[PBEsol] rhombohedral Pt3Mg4 (R-3m): enthalpy of formation = -0.70 eV/atom
[HSE06] KSrSb (P63/mmc) (remark: doubtful: it includes the strain energy of another functional's geometry): enthalpy of formation = -0.89 eV/atom
[LDA] rhombohedral Ag2AuSr (R3m) (remark: doubtful: it includes the strain energy of another functional's geometry): enthalpy of formation = -0.29 eV/atom
[PET-OMat-S (machine-learned potential)] monoclinic ordered ZrSn0.25Si0.25Ge0.5 (Cm): enthalpy of formation = -0.72 eV/atom
[BEEF-vdW] tetragonal ordered Mn3Si0.5Ge0.5C (I-42m) (remark: doubtful: it includes the strain energy of another functional's geometry): enthalpy of formation = -0.19 eV/atom
[r2SCAN+rVV10] tetragonal Au3Pt (P4/mmm) (remark: doubtful: it includes the strain energy of another functional's geometry): enthalpy of formation = 0.02 eV/atom
[r²SCAN] orthorhombic UCe3B3C5 (Pmm2): enthalpy of formation = -0.43 eV/atom
[PBEsol] hexagonal GaInO3 (P63/mmc): enthalpy of formation = -1.75 eV/atom